| Compound | Symmetry | System | Functional | Density of states within about 0.4 eV of the Fermi level [states/eV per atom] |
|---|---|---|---|---|
| In₃RhCa₂ | R-3m | - | TASK | 0.439 |
| Nb2TiSe6 | - | P substituting for Se (next to 1 Nb and 2 Ti) in a sheet, 1 in 18 | HSE06 | 0.337 |